DFT results

Formula & Space group & Functional & Chroma C* & Lightness L* & Redness a* & Yellowness b* & Least plasma energy over polarisations [eV] & Ratio of the second-greatest to the greatest of the three principal plasma energies \\
\hline
Co$_2$YGe$_2$ & I4/mmm, #139 & r2SCAN+rVV10 & 3 & 71 & 3 & -1 & 2.52 & 0.87 \\
GaHfCo$_2$ & Fm-3m, #225 & r2SCAN & 4 & 73 & 2 & -3 & 1.24 & 1 \\
In$_3$MgSc$_5$ & P6$_3$/mcm, #193 & r2SCAN & 3 & 75 & 3 & 1 & 0.71 & 0.60 \\
HfTiSb & Pnma & r2SCAN & 3 & 74 & 2 & 2 & 1.39 & 0.88 \\